Calculated properties

hydroxylated (0001) slab of hexagonal La2O3 (OH coverage: 10.0 nm⁻²), Zr atom (in C6H16N2Zr; bonded to 2 N, and to 3 O of the surface) of the adsorbed product of the step O-H* + O-Zr(NEtMe)3* → (O)2Zr(NEtMe)2* + HNEtMe (earlier: Zr(NEtMe)4 binds at O-H and loses NEtMe as HNEtMe), 0.83 nm⁻² coverage
functional: r²SCAN ΔSCF on r²SCAN+rVV10 geometries
remark: not checked against measurements; one of several forms of this termination; the surface is metastable, as it has a lower form; the product may have lower forms; less sure for a transition metal in a compound
initial-state part of the Zr 3d5/2 shift (relative to Zr bonded to 4 N in gaseous Zr(NEtMe)4): -0.88 eV